Calculations on a Zn atom (bonded to 4 O; 3.78 Å from the defect) at an O vacancy holding two H (charge +2; as one H on metal and a hydroxyl; the missing O was bonded to 2 In and 2 Zn; nearest metals Zn at 1.9 Å, Zn at 1.9 Å, In at 2.6 Å, In at 2.9 Å and Zn at 3.3 Å) in amorphous indium-zinc oxide (1:5 In:Zn) with r2SCAN (remark: not checked against measurements; a learned potential made the glass; without the cell's charged background, about 0.2 eV higher per unit of positive charge; with the core hole its sign may differ) yield an initial-state Zn 1s core-level binding energy shift relative to the Zn average in the defect-free film of -0.05 eV and a Zn 1s BE shift (initial state only, same atom, defective minus pristine) of -0.11 eV.